Computed values

Task: estimate the one-shot HSE06 on r2SCAN+rVV10 orbitals and geometries result for a T-phase (P42/nmc) Hf0.5Zr0.5O2 (112) film with 8 layers of metal ions and vacuum on both sides (indices defined for lattice constants 3.6, 3.6, 5.2 Å, hafnium and zirconium occupying alternate planes, double-sided adsorption with 3 NH3 per side in a 37 Å² cell) (remark: not checked against measurements; it may have no barrier to the lower form; some molecules are loosely bound and turn easily; sensitive to the arrangement of H; only metastable; the k-mesh can miss a band edge).
Answer: ionization energy averaged over both surfaces 5.57 eV, E_vac − E_CBM averaged over both faces 0.85 eV and theoretical VBM–CBM gap (counting any surface states) 4.71 eV